Simulation summary

According to r²SCAN, NdMnAsO (space group P4/nmm) has a misfit strain for the best symmetry-preserving match to Fe(001) of 0.4 %, a minimum matching area on Fe(001) within 2% lattice mismatch of 16 Å², an in-plane strain for the best simple symmetry-conserving match to the iron (001) substrate of 0.4 % and a lattice mismatch strain with Fe(001) at the best simple match of 0.4 %.